Computed values

Within PBEsol + Landauer transport, a symmetric Σ5 [001] tilt grain boundary on the (310) plane of CsCl-type NiAl containing Si in place of Al (solute coverage of 1.29 nm⁻²) (remark: the same calculation in r2SCAN missed its lab check on pure metals' clean boundaries; may not be converged) is found to have a segregation-induced change in GB specific resistance of 0.054 fΩ m², a specific resistance of 0.610 fΩ m², a ⟨R⟩, average electron reflection probability of 38.0 % and a Landauer conductance per unit area of 0.6236 ×10¹⁵ S/m². Si at the Σ9 (221)[1-10] symmetric tilt grain boundary in fcc Ir (interstitial, 1.13 solute atoms per nm²) was studied in PBEsol + Landauer transport (remark: the same calculation in r2SCAN missed its lab check on pure metals' clean boundaries; may not be converged), where its segregation-induced change in GB specific resistance equals 0.039 fΩ m², its specific resistance equals 0.649 fΩ m², its ⟨R⟩, average electron reflection probability equals 56.2 % and its Landauer conductance per unit area equals 0.8657 ×10¹⁵ S/m². Within LAK + Landauer transport, S at the Σ3 (112)[1-10] symmetric tilt grain boundary (coherent twin) in bcc Mo (substituting for Mo, 1.37 solute atoms per nm²) (remark: the same calculation in r2SCAN missed its lab check on pure metals' clean boundaries; may not be converged) is found to have a segregation-induced change in GB specific resistance of 0.138 fΩ m², a specific resistance of 0.815 fΩ m², a ⟨R⟩, average electron reflection probability of 48.4 % and a Landauer conductance per unit area of 0.5945 ×10¹⁵ S/m². interstitial hydrogen at an asymmetric 70° grain boundary in hexagonal close-packed ruthenium, boundary planes (10 6̄ 4̄ 1)/(8 6̄ 2̄ 9̄) (site at rank 80 of 112 in descending stability according to a machine-learned interatomic potential, solute atoms per area 0.99 nm⁻²) was studied in r2SCAN + Landauer transport (remark: this method missed its lab check on pure metals' clean boundaries), where its segregation-induced change in GB specific resistance equals 0.091 fΩ m², its specific resistance equals 0.851 fΩ m², its mean electron reflection probability for incidence from the (10 6̄ 4̄ 1) grain equals 54.6 %, its mean electron reflection probability for incidence from the (8 6̄ 2̄ 9̄) grain equals 60.0 % and its Landauer conductance per unit area equals 0.6735 ×10¹⁵ S/m². Ni at the [11̄0]-tilt Σ3 (111) symmetric grain boundary in bcc W (interstitial, 5.75 solute atoms/nm²) was studied in PBEsol + spin-orbit coupling + Landauer transport (remark: the same calculation in r2SCAN missed its lab check on pure metals' clean boundaries; may not be converged), where its segregation-induced change in GB specific resistance equals -0.42 fΩ m², its specific resistance equals 1.03 fΩ m², its ⟨R⟩, average electron reflection probability equals 44.8 % and its Landauer conductance per unit area equals 0.4368 ×10¹⁵ S/m². Within LAK + Landauer transport, a symmetric Σ5 [001] tilt grain boundary on the (310) plane of CsCl-type RuAl containing P in place of Al (solute coverage of 3.55 nm⁻²) (remark: the same calculation in r2SCAN missed its lab check on pure metals' clean boundaries; may not be converged) is found to have a segregation-induced change in GB specific resistance of 0.27 fΩ m², a specific resistance of 2.84 fΩ m², a ⟨R⟩, average electron reflection probability of 78.7 % and a Landauer conductance per unit area of 0.2773 ×10¹⁵ S/m². Ru at the Σ11 (113)[1-10] symmetric tilt grain boundary in fcc Rh (substituting for Rh, 8.35 solute atoms per nm²) was studied in r2SCAN + Landauer transport (remark: this method missed its lab check on pure metals' clean boundaries; the solute hardly binds there; the solute's site lies off the boundary plane; may not be converged), where its segregation-induced change in GB specific resistance equals 0.088 fΩ m², its specific resistance equals 0.282 fΩ m², its ⟨R⟩, average electron reflection probability equals 39.9 % and its Landauer conductance per unit area equals 1.417 ×10¹⁵ S/m². Within PBEsol + Landauer transport, Al replacing Si at the (113) twin boundary of C54-type TiSi₂ (areal solute density 2.79 atoms/nm², lattice parameters ordered a < b < c) (remark: the same calculation in r2SCAN missed its lab check on pure metals' clean boundaries; may not be converged) is found to have a segregation-induced change in GB specific resistance of 0.090 fΩ m², a specific resistance of 1.74 fΩ m², a ⟨R⟩, average electron reflection probability of 51.1 % and a Landauer conductance per unit area of 0.2933 ×10¹⁵ S/m².